Calculations on the lithium barium fluoride LiBaF4 (P-1, triclinic) with r²SCAN shifted to the HSE06 gap yield a direct absorption edge (α = 1 μm⁻¹) of 3.32 eV, a calculated excess of the optical onset over the energy gap of 0.09 eV, a direct absorption edge (α = 10 μm⁻¹) of 3.47 eV, an optical absorption coefficient for vertical transitions at a wavelength of 589 nm of 0.00 per μm and a limiting efficiency of a 0.5-micrometre-thick solar cell based on the direct absorption spectrum of 2.1 %. With r²SCAN+rVV10 shifted to the HSE06 gap, we obtain for Hg3ZrSe2Cl6 (P21/c) a direct absorption edge (α = 1 μm⁻¹) of 4.06 eV, a calculated excess of the optical onset over the energy gap of 0.24 eV, a direct absorption edge (α = 10 μm⁻¹) of 4.23 eV, an optical absorption coefficient for vertical transitions at a wavelength of 589 nm of 0.00 per μm and a limiting efficiency of a 0.5-micrometre-thick solar cell based on the direct absorption spectrum of 0.0 %.